Simulation summary

We ran PBEsol on a (010) film of Hf2ZnSi (around 9 Å in thickness, indices relative to the ordered structure's axes) and found that its density of states within about 0.2 eV of the Fermi level is 0.852 states/eV per atom.
We ran PBEsol+DMFT on Sr2RuGa (space group R3m) and found that its largest lasting moment of a d shell in the paramagnet is 0.108 μB, its largest instantaneous moment of a d shell is 1.379 μB and its mass enhancement of the quasiparticles is 1.092.
We ran r2SCAN+D3(BJ) on Hf2TiS4Se2 (space group C2/m) and found that its mean electron mass is 0.53 electron masses.
We ran HSE06 on Pb6SeS2Br6 (space group C2/m) and found that its calculated band gap is 2.1 eV.
When Zn substituting for Cu in Ir2PtCuAl8 (space group P422) (1 in 4) is calculated with r2SCAN, the lattice constant a is 5.978 Å, the lattice constant c is 5.236 Å, the mean distance from the doped site to its 10 nearest neighbours is 2.622 Å and the change in volume per atom is 0.317 %.
We ran PBEsol on titanium(III) sulfide (space group P-31c) and found that its lattice constant a is 5.823 Å and its lattice constant c is 11.49 Å.
We ran PBEsol on Sr2Zn3O5 (space group Immm) and found that its hole mass (harmonic mean over directions) is 1.230 m_e, its shear modulus (Hill average) is 55.00 GPa, its Young's modulus (Hill average) is 143.2 GPa, its Poisson's ratio (Hill average) is 0.302 and its longitudinal speed of sound in a polycrystal is 5.744 km/s.
When Hf10NiPd (space group C2/m) is calculated with SevenNet-0 (machine-learned potential) (remark: doubtful: it relaxed to a cell whose proportions differ from the given one's by over 8%), the shear modulus (Hill average) is 16.92 GPa, the Young's modulus (Hill average) is 48.30 GPa, the highest zone-centre vibration of the computed cell is 170.0 cm⁻¹, the energy of mixing from Hf5Pd and Hf5Ni in the Cmmm structure is 0.372 meV/atom, the Poisson's ratio (Hill average) is 0.427 and the longitudinal speed of sound in a polycrystal is 3.200 km/s.
We ran HSE12s on the (100) KAuSe surface (space group Cmcm) (9.7 Å thick film) and found that its calculated smallest direct gap is 2.572 eV.
When the point defect P(Se) in TeOSe (space group P21/m) (sublattice concentration 1/8) is calculated with HSE06+D3(BJ) (remark: doubtful: it includes the strain energy of another functional's geometry), the substitution energy is 1.6 eV.
When Ta2MnRu3 (space group P4/mmm) is calculated with PBEsol+SOC, the net moment is 0.7 μB per atom.
When ordered Ga0.6Al0.4P (space group Imm2) is calculated with HSE06, the calculated smallest direct gap is 2.395 eV.